{"formula": "amorphous SiO2 surface with F at an areal density of 4.1 atoms/nm²", "case": "surface O atom (bonded to Si, and to C of the adsorbate; 1.7 Å below the adsorbate-free surface's top heavy atom) beside reacted CF2 (inserted into a surface Si-O bond), surface coverage 0.69 nm⁻²", "xc": "r2SCAN on r2SCAN+rVV10 geometries", "remark": "one small patch, and a learned potential made the glass; the surface is metastable, as it has a lower form; other products may be lower", "ground-state QTAIM charge of O [e]": -1.41, "net Bader charge of the core-ionized oxygen atom, core-hole charge included [e]": -0.79}
{"formula": "trisilylamine adsorbed on amorphous HfO2 with 6.7 F per nm²", "case": "0.84 intact molecules per nm²", "xc": "r2SCAN+rVV10", "remark": "one small patch, and a learned potential made the glass; the surface is metastable, as it has a lower form", "Bader charge on the adsorbate (net, positive for electron loss) [e]": 0.09, "vacuum level shift upon adsorption [eV]": -0.57}
{"formula": "a-In–Ga–Zn–O with cation ratio In:Ga:Zn = 4:1:1", "case": "In atom (with a share of the trapped electrons; neighbours O at 2.11, 2.12, 2.17 and 2.17 Å; nearest metal In at 2.94 Å; 1.87 Å from the defect) at an O vacancy (charge 0; the missing O was bonded to 2 In and 1 Ga; nearest metals In at 1.3 Å, In at 1.9 Å, Ga at 2.6 Å, Zn at 3.1 Å and In at 3.9 Å)", "xc": "r²SCAN", "remark": "not checked against measurements; a learned potential made the glass; with the core hole its sign may differ", "In 1s binding energy shift in the initial-state approximation, relative to the In mean in the pristine film [eV]": 0.03, "change in the atom's initial-state In 1s binding energy on introducing the defect [eV]": 0.38}
{"formula": "adsorbate-free cubic-phase TaN(100) with structural distortion", "case": "N atom (bonded to 2 C and Si) of intact adsorbed SiH3(NiPr2), surface coverage 0.65 nm⁻²", "xc": "r2SCAN ΔSCF on r2SCAN+rVV10 geometries", "remark": "not checked against measurements; the thin slab distorts; the surface is metastable, as it has a lower form; the slab is probably too thin, so it may be 0.4 eV off; at best metastable, as a reacted form is lower", "initial-state part of the N 1s shift (relative to N bonded to 2 C and Si in gaseous SiH3(NiPr2), after adding the adsorbate-free surface's work function) [eV]": 0.98}
{"formula": "gas-phase dissociative electron attachment e⁻ + CrCpF → CrF⁻ + Cp", "xc": "CCSD(T)//ωB97X-D3(BJ)", "remark": "not checked against measurements", "thermochemical threshold at 0 K [eV]": 2.46}
{"formula": "wurtzite GaN", "sg": "P63mc", "case": "Mn on Ga's site next to a vacancy of Ga, charge -2, spin 3/2, about Cs symmetry, nucleus: Ga with 4 N at 1.85 to 1.98 Å, 3.17 Å from the atom with the most spin, mean of 2 alike", "xc": "PBEsol on HSE06 geometries", "remark": "may be spin-contaminated", "⁶⁹Ga quadrupole coupling constant [MHz]": -30.4, "net spin within the atom's Voronoi cell [electrons]": 0.012}
{"formula": "(2×1) Si(100) with F on every dimer atom, one each", "case": "etch step (*O)(*Si)(*SiF)SiF + F(g) → (*O)(*SiF)SiF2 + *Si• (F• breaking the Si-Si back bond; O inserted in one of its back bonds), A = 1.18 nm² per surface cell", "xc": "RPBE//r2SCAN+rVV10", "remark": "not checked against measurements; its electronic state is in doubt", "energy change from the separated reactants to the product [eV]": -4.05}
{"formula": "hydroxylated (0001) surface of α-Al2O3 with a bridging OH density of 15.3 nm⁻²", "case": "C atom (in a molecule with no bond to the surface; bonded to 4 C; C-C 1.53 to 1.54 Å) of intact adsorbed 2,2,6,6-tetramethyl-3,5-heptanedione (enol), surface coverage 0.73 nm⁻²", "xc": "HSE06 ΔSCF on r2SCAN+rVV10 geometries", "remark": "not checked against measurements", "core-level C 1s binding-energy shift (relative to C bonded to 4 C in gaseous Hthd, 1.53, 1.53, 1.54 and 1.54 Å from its heavy neighbours) [eV]": -0.48}
{"formula": "an NbOI2-type monolayer of NbOI2", "case": "at +4% strain along the halogen-bridged axis with the other axis held, relaxed from a polar start", "xc": "PBEsol", "remark": "not checked against measurements; it has no polar well", "absolute VBM position (referenced to the vacuum above) [eV]": -5.184, "energy of the conduction band bottom with the top-side vacuum level set to zero [eV]": -4.656}
{"formula": "ruthenium aluminide", "sg": "Pm-3m", "case": "F off-centre on a vacant Ru site, structure type: CsCl, supercell size: 108 sites", "xc": "r²SCAN", "second-highest elastic dipole eigenvalue [eV]": 3.8, "highest eigenvalue of the force-dipole tensor [eV]": 4.8}
{"formula": "non-crystalline In-Ga oxide of metal composition In:Ga = 1:5", "case": "O atom (bonded to 2 Ga; 1.78 Å from the defect) at interstitial H (charge +1; as a hydroxyl; nearest metals Ga at 2.5 Å, Ga at 2.6 Å, In at 2.8 Å, Ga at 2.8 Å and In at 2.9 Å)", "xc": "r²SCAN", "remark": "not checked against measurements; a learned potential made the glass; without the cell's charged background, about 0.2 eV higher per unit of positive charge; with the core hole its sign may differ", "O 1s binding energy shift in the initial-state approximation, relative to the O mean in the pristine film [eV]": -0.55, "change in the atom's initial-state O 1s binding energy on introducing the defect [eV]": 0.26}
{"formula": "gas-phase protolysis NbH3Cp2 + N2H4 → NbH3(NH2NH)Cp + CpH", "xc": "ωB97X-D3(BJ)", "ΔrS(298 K, 1 bar) [J/(mol K)]": 26.0, "ΔZPVE from reactants to products [kJ mol⁻¹]": -8.3}
{"formula": "cobalt", "sg": "Fm-3m", "case": "solute Sn on the (111) surface, Sn dopant occupying a step-edge Co lattice site, one dopant per 7.3 Å step length, non-reconstructed (332) vicinal slab, 11.3 Å terraces, close-packed B-step with a triangular microfacet", "xc": "PBEsol", "remark": "converged only to about 0.04 eV", "WF shift vs. the pristine surface [eV]": 0.00}
{"formula": "non-crystalline Ga-Zn oxide of metal composition Ga:Zn = 2:1", "case": "O atom (bonded to 2 Ga and 1 Zn; 2.60 Å from the defect) at an O vacancy with one H 3.6 Å away (charge -1; as H on metal; the missing O was bonded to 2 Ga and 1 Zn; the metals nearest to the vacant site are Ga at 1.5 Å, Ga at 1.6 Å, Zn at 2.1 Å, Ga at 3.2 Å and Ga at 3.2 Å)", "xc": "r²SCAN", "remark": "such values missed their lab check; a learned potential made the glass; metals trap two of the electrons; includes a lasting rearrangement of the glass", "¹⁷O C_Q [MHz]": 5.56, "quadrupolar asymmetry parameter ηQ": 0.39}
{"formula": "missing In atom near the interface of Al2O3 on In0.5Ga0.5As(001) terminated by cations", "case": "6.4 Å into the In0.5Ga0.5As from interface 2, the lower cation-terminated (001) face of In0.5Ga0.5As against Al2O3, at a site bonded to 4 As", "xc": "r²SCAN", "remark": "one site in one model; one charge is only metastable; the defect moves or rebonds away from this site; the same calculation in HSE06 missed its lab check", "thermodynamic charge transition level ε(+3/+2) referenced to the In0.5Ga0.5As valence band maximum [eV]": 0.38, "thermodynamic charge transition level ε(+3/+1) referenced to the In0.5Ga0.5As valence band maximum [eV]": -0.05, "thermodynamic charge transition level ε(+2/+1) referenced to the In0.5Ga0.5As valence band maximum [eV]": -0.48, "thermodynamic charge transition level ε(+1/0) referenced to the In0.5Ga0.5As valence band maximum [eV]": 0.43}
{"formula": "gas-phase dissociation MgCp(vinyl)⁻ → Mg(vinyl)⁻ + Cp", "xc": "ωB97M-V//ωB97X-D3(BJ)", "remark": "not checked against measurements; the ion is at best metastable", "energy of dissociation at 0 K [eV]": 2.53}